Q: What does r²SCAN+rVV10 give for InAs [Pa-3, #205]?
A: The E_form is -0.3 eV/atom.
Measurements on InAs (ZnS type, F-43m) find a formation enthalpy of -57.7 kJ/mol (298 K).

Task: estimate the r²SCAN+U result for MgMoO4 [P-1, #2].
Answer: modulus of rigidity (G) 33 GPa and elastic modulus 86 GPa

Q: What does DFT-HSE06 give for Hf6WO6N6 [R-3, #148]?
A: The computed direct band gap is 2.96 eV.

Q: What does DFT-r2SCAN give for HfP2O7 [P-1]?
A: The electronic contribution to the dielectric constant is 2.74, the lowest optical phonon frequency ω_opt(Γ) is 48 cm⁻¹ and the top of the phonon spectrum at Γ with the LO–TO correction applied is 1291 cm⁻¹.

Q: What does DFT-r2SCAN give for BaGaSi5 [Pnma, #62]?
A: The E_form is -0.2 eV/atom.

Q: What does DFT-r2SCAN give for ScZrPd6 [P4/mmm] (spin-orbit: if heavy)?
A: The r2SCAN resistivity of a square wire of width 8 nm at 300 K, including any spin-orbit correction is 12.7 μΩ-cm.

Task: estimate the r²SCAN+rVV10 result for PbTb5Te5 [C2/m, #12] (remark: 4f moments left out).
Answer: total magnetic moment per atom 0.0 μB per atom

Q: What does DFT-HSE06 give for NaYSnTe3 [Imm2, #44]?
A: The computed E_gap is 1.6 eV.

Task: estimate the r²SCAN+rVV10 result for TiCuSn [P63mc, #186].
Answer: cell volume per atom 18 Å3/atom

Q: What does DFT-HSE06 give for Ga2Se3 [P31, #144]?
A: The total magnetic moment per atom is 0.0 μB per atom.

Q: What does DFT-r2SCAN give for TiRe2Al [Fm-3m, #225]?
A: The E_form is -0.2 eV/atom.

Q: What does r²SCAN+rVV10 give for Cd4TeSe3 [Pmm2]?
A: The computed E_gap is 0.8 eV.

Task: estimate the a learned potential, harmonic, on a structure that the potential relaxed and DFT didn't result for POF7 [P1].
Answer: frequency of the softest zone-centre optic mode with a machine-learning interatomic potential (negative when imaginary) 26 cm⁻¹, highest Γ-point phonon frequency without LO-TO splitting (machine-learning potential) 1026 cm⁻¹, lowest phonon frequency at cell-doubling wavevectors from a machine-learning potential (negative if imaginary) 7 cm⁻¹, wavenumber of the largest imaginary mode from a machine-learned force field (written as negative, 0 if absent) 0 cm⁻¹, highest phonon frequency from a machine-learned interatomic potential 1063 cm⁻¹ and mean phonon frequency ⟨ω⟩ (MLIP) 388 cm⁻¹

Task: estimate the r²SCAN, Reuss's bound at 300 K result for Cu4AgSn [F-43m, #216].
Answer: r2SCAN Reuss-averaged bulk modulus at 300 K 113.0 GPa

Task: estimate the Meep, on r²SCAN with the gap of G0W0@r²SCAN result for SrMgZnSb2 [P3m1, #156] (gap: G0W0, wavelength: 365, period: 100, width: 30, height: 150).
Answer: WGP extinction ratio at 365 nm 44.5 dB and TM transmittance of the wire-grid polarizer at 365 nm 55 %

Q: What does DFT-r2SCAN give for MoAlGe [Fdd2, #43]?
A: The computed E_gap is 0.0 eV.